Computed values

trigonal Rb2TiF6 (No. 164) / r2SCAN+rVV10 / electron DOS mass 35.97 m₀ / lightest principal electron mass 33.09 m₀ / energy separation to the next conduction band at the CBM 0.05 eV / DOS effective mass m_d* for holes 32.15 m₀ / minimum eigenvalue of the hole effective-mass tensor 14.22 m₀ / highest hole effective mass in any crystal direction 17.27 m₀
orthorhombic Sn2OIF (No. 67) / r2SCAN+rVV10 / electron DOS mass 0.41 m₀ / lightest principal electron mass 0.24 m₀ / maximum directional electron effective mass 0.60 m₀ / energy separation to the next conduction band at the CBM 1.15 eV / DOS effective mass m_d* for holes 2.65 m₀ / minimum eigenvalue of the hole effective-mass tensor 0.61 m₀
InF3 (R-3c) / r2SCAN+rVV10 / electron DOS mass 0.49 m₀ / lightest principal electron mass 0.46 m₀ / maximum directional electron effective mass 0.52 m₀ / energy separation to the next conduction band at the CBM 5.00 eV / DOS effective mass m_d* for holes 22.87 m₀ / minimum eigenvalue of the hole effective-mass tensor 6.14 m₀
trigonal LiAsTeO6 (No. 149) / r2SCAN+rVV10 / electron DOS mass 0.49 m₀ / lightest principal electron mass 0.41 m₀ / maximum directional electron effective mass 0.72 m₀ / energy separation to the next conduction band at the CBM 2.33 eV / DOS effective mass m_d* for holes 8.09 m₀ / minimum eigenvalue of the hole effective-mass tensor 1.95 m₀
PbAs2O6 (P-31m) / r2SCAN+rVV10 / electron DOS mass 0.38 m₀ / lightest principal electron mass 0.37 m₀ / maximum directional electron effective mass 0.42 m₀ / energy separation to the next conduction band at the CBM 2.24 eV / DOS effective mass m_d* for holes 1.09 m₀ / minimum eigenvalue of the hole effective-mass tensor 0.39 m₀
tetragonal BeWO4 (No. 82) / r2SCAN / electron DOS mass 9.52 m₀ / lightest principal electron mass 3.03 m₀ / maximum directional electron effective mass 4.09 m₀ / energy separation to the next conduction band at the CBM 0.66 eV / DOS effective mass m_d* for holes 10.60 m₀ / minimum eigenvalue of the hole effective-mass tensor 3.04 m₀
cubic MgWO4 (No. 216) / r2SCAN / electron DOS mass 5.75 m₀ / lightest principal electron mass 2.93 m₀ / maximum directional electron effective mass 2.93 m₀ / energy separation to the next conduction band at the CBM 0.60 eV / DOS effective mass m_d* for holes 16.49 m₀ / minimum eigenvalue of the hole effective-mass tensor 3.83 m₀
Na2PbF6 (Immm) / r2SCAN+rVV10 / electron DOS mass 0.79 m₀ / lightest principal electron mass 0.75 m₀ / maximum directional electron effective mass 0.88 m₀ / energy separation to the next conduction band at the CBM 5.00 eV / DOS effective mass m_d* for holes 7.23 m₀ / minimum eigenvalue of the hole effective-mass tensor 2.37 m₀
TlSnF3 (R3c) / r2SCAN / electron DOS mass 2.08 m₀ / lightest principal electron mass 0.91 m₀ / maximum directional electron effective mass 0.98 m₀ / energy separation to the next conduction band at the CBM 0.79 eV / DOS effective mass m_d* for holes 3.57 m₀ / minimum eigenvalue of the hole effective-mass tensor 2.06 m₀
delafossite AgScO2 (No. 166) / r2SCAN+rVV10 / electron DOS mass 0.79 m₀ / lightest principal electron mass 0.30 m₀ / maximum directional electron effective mass 1.35 m₀ / energy separation to the next conduction band at the CBM 2.17 eV / DOS effective mass m_d* for holes 3.89 m₀ / minimum eigenvalue of the hole effective-mass tensor 0.79 m₀
dolomite-type BaTi(BO3)2 / r2SCAN+rVV10 / electron DOS mass 4.97 m₀ / lightest principal electron mass 1.67 m₀ / energy separation to the next conduction band at the CBM 0.31 eV / DOS effective mass m_d* for holes 3.74 m₀ / minimum eigenvalue of the hole effective-mass tensor 1.60 m₀ / energy separation between the highest and second-highest valence bands at the VBM k-point 0.38 eV